First-principles data

Within GGA-PBEsol, delafossite copper indium oxide is found to have a C44 of 17.54 GPa, a Poisson's ratio (Hill) of 0.376, an isotropic aggregate VP of 5.368 km/s, a polycrystalline shear wave velocity of 2.394 km/s and a θD from the mean sound velocity of 336.2 K.
Within r²SCAN, rhombohedral RbO3I (space group R3m, no. 160) is found to have a C44 of 18.66 GPa, an isotropic aggregate VP of 3.292 km/s, a polycrystalline shear wave velocity of 1.926 km/s and a θD from the mean sound velocity of 240.1 K.
Within GGA-PBEsol, tetragonal TaP (tantalum phosphide) (space group I4_1md, no. 109) is found to have a C44 of 122.4 GPa, a highest phonon frequency at q = 0 for the cell used in the calculation of 421.7 cm^-1, a Poisson's ratio (Hill) of 0.251, an isotropic aggregate VP of 5.906 km/s, a polycrystalline shear wave velocity of 3.407 km/s and a θD from the mean sound velocity of 452.0 K.
As measured, RbCl (Fm-3m) has a Debye temperature of 162 K (298 K, from elastic constants, from room-temperature elastic constants). As measured, RbCl (rock salt, Fm-3m) has a Poisson's ratio of 0.299 (298 K, Hill average from single-crystal stiffnesses, ultrasonic pulse), a longitudinal speed of sound of 3.068 km/s (300 K, Hill average of single-crystal elastic constants, resonance) and a transverse speed of sound of 1.643 km/s (295 K, Hill average from single-crystal stiffnesses, ultrasonic pulse). Within GGA-PBEsol, rhombohedral RbCl (rubidium chloride) (space group R-3m, no. 166) is found to have a C44 of 15.03 GPa, a highest phonon frequency at q = 0 for the cell used in the calculation of 125.1 cm^-1, a Poisson's ratio (Hill) of 0.259, an isotropic aggregate VP of 3.241 km/s, a polycrystalline shear wave velocity of 1.849 km/s and a θD from the mean sound velocity of 198.3 K.